Formula & Space group & Functional & Result \\
\hline
C11H11ClN2O4 & P21 & r2SCAN+rVV10 & average Bader volume of C 8.4 Å3; average Bader volume of H 4.9 Å3; average Bader volume of O 15.4 Å3; average Bader volume of N 16.3 Å3; average Bader volume of Cl 31.0 Å3 \\
MgPdSn & P-62m & r2SCAN & color coordinate L* 81; color coordinate a* -1; b* 1; C* (CIELAB color) 1 \\
RuTl₃Br₂F₆ & C2/m, monoclinic & r2SCAN & distance between the nearest ruthenium and fluorine atoms 1.88 Å; distance between the nearest thallium and fluorine atoms 2.89 Å; distance between the nearest thallium and bromine atoms 3.15 Å \\
Ba5Re3O15(NO3) & P63cm & r2SCAN & conduction-band density-of-states effective mass 14 m_0; 300 K effective density of conduction-band states N_C 1.3e+21 cm^-3; energy separation to the next conduction band 0.00 eV; effective mass of a hole (m*_h) 15 m_0; DOS effective mass m*_DOS (holes) 12 m_0; N_v at room temperature 1e+21 cm^-3 \\
D022-Al₃Mg & I4/mmm, tetragonal & r2SCAN & average volume per atom 17.3 Å³ per atom \\
BaNpO₄(OH)·H₂O & P1̄, triclinic & r2SCAN & r2SCAN band gap without spin-orbit coupling 1.69 eV \\
AgN₂O₆ & C2/c, monoclinic & r2SCAN+rVV10 & shear modulus 7.0 GPa; Young's modulus (Y) 19.2 GPa; ν 0.38; density 3.16 g/cm^3; bulk modulus B 14.9 GPa; universal anisotropic index 15 \\
intermetallic Sc₄RhIr₃ & I4/mmm, tetragonal & r2SCAN & calculated energy gap including spin-orbit interaction 0.00 eV \\
Ba3Bi2S7 & C2/m & r2SCAN+rVV10 & splitting of the top two valence bands 0.00 eV \\
LaNi2ZnAl4 & Immm & r2SCAN & plasma frequency ω_p 4.64 eV; v_F,rms 6.16 ×10⁵ m/s; product of electrical resistivity ρ and carrier mean free path λ 15.4 ×10⁻¹⁶ Ω m²; lowest plasma frequency ω_p 3.98 eV; maximum Drude plasma frequency 5.26 eV; ρ_0λ along the best axis 12.2 ×10⁻¹⁶ Ω m² \\
lithium tin fluoride (LiSnF₅) & C2/c, monoclinic & r2SCAN shifted to the HSE06 gap & long-wavelength limit of the optical refractive index n_∞ 1.39; optical permittivity ε_opt 1.94; refractive index at 589 nm 1.40; zero-frequency electronic birefringence Δn(0) 0.014; Δn(589 nm) 0.014; V-number 84 \\
intermetallic ScIrGa₄Al & P4/mmm, tetragonal & r2SCAN & ρλ along the worst axis 20.6 ×10⁻¹⁶ Ω m² \\